Simulation summary

Q: What does DFT (PBEsol) give for wurtzite MgO with 5 Be for Mg in 16 formula units (lowest arrangement found, stress-free) (remark: not checked against measurements; the rock-salt cell is probably only metastable; the wurtzite cell's phonons weren't tested)?
A: The energy relative to the rock-salt phase is -65.3 meV per formula unit.

Task: estimate the DFT-LDA result for wurtzite MgO with 3 Be for Mg in 16 formula units (one quasi-random cell, stress-free) (remark: not checked against measurements; the wurtzite cell's phonons weren't tested).
Answer: energy relative to the rock-salt phase 66.7 meV per formula unit

Q: What does DFT (PBEsol) give for wurtzite MgO with 4 Be for Mg in 16 formula units (lowest arrangement found, stress-free) (remark: not checked against measurements; the wurtzite cell's phonons weren't tested)?
A: The energy relative to the rock-salt phase is -18.2 meV per formula unit.